Within PBEsol, β-quartz GeO₂ (space group No. 180) (remark: doubtful) is found to have a relative total energy (P41212 phase taken as zero) of 62.09 meV per atom. Within PBEsol+D3, SiO₂ (space group No. 180) is found to have a relative total energy (P41212 phase taken as zero) of 18.36 meV per atom.